{"formula": "alpha-Al2O3", "sg": "R-3c", "case": "Ca on Al's site, charge 0, spin 1/2, about C1 symmetry, nucleus: Al with 6 O at 1.80 to 2.03 Å, 1.96 Å from the atom with the most spin", "xc": "r2SCAN on HSE06 geometries", "²⁷Al nuclear quadrupole coupling constant (NQCC) [MHz]": 4.87, "local spin population from Voronoi analysis [electrons]": -0.006}
{"formula": "wurtzite aluminum nitride", "case": "complex of a Li-for-Al substitution and a N-site vacancy, charge 0, spin 1/2, about Cs symmetry, nucleus: Al with 4 N at 1.88 to 1.91 Å, 3.0 Å from the atom with the most spin, mean of 2 alike", "xc": "r2SCAN on HSE06 geometries", "²⁷Al nuclear quadrupole coupling constant (NQCC) [MHz]": -2.45, "local spin population from Voronoi analysis [electrons]": 0.003}